Calculated properties

Task: estimate the r2SCAN+rVV10 result for Al/Ta co-doped tetragonal ZrO2 (P42/nmc) with 3.12% Al and 3.12% Ta on the cation sites (stress-free, Zr30AlTaO64 SQS supercell, one configuration).
Answer: volume per cation site 33.46 Å³

Task: estimate the r2SCAN on r2SCAN+rVV10 geometries result for a C atom (in CH3; bonded to 3 H, and to Al and 2 Ru of the surface) of reacted GaMe3 (split into CH3Ga (on Ru), CH3 (on Ru) and CH3 (on Al and Ru)) on bare RuAl(110) (coverage 1.00 per nm²) (remark: other products may be lower).
Answer: Bader charge of C (ground state) -0.65 e, Bader charge of C (with the core hole, counting its charge) -1.29 e and adsorbate's gain of Bader electrons with the core hole (which overstates the charge transfer) 0.64

Task: estimate the rev-vdW-DF2 result for the reaction cyclo[CCCHCHCHCH]* → CCHCHCHCHC* on Si-terminated TiSi(210) (axes b < c < a) (remark: this method missed its lab check).
Answer: activation barrier from the adsorbed reactant 1.04 eV

Task: estimate the HSE06 on r2SCAN geometries result for a Ga atom (with a share of the trapped electrons; neighbours O at 1.91, 1.93 and 2.07 Å; nearest metal Ga at 2.58 Å; 1.48 Å from the defect) at an O vacancy (charge 0; the missing O was bonded to 3 Ga; nearest metals Ga at 1.5 Å, Ga at 1.7 Å, Ga at 2.2 Å, Ga at 3.3 Å and Ga at 3.5 Å) in non-crystalline Ga2O3 (remark: such values missed their lab check; a learned potential made the glass).
Answer: quadrupole coupling C_Q of ⁷¹Ga -30.4 MHz and field-gradient asymmetry η 0.75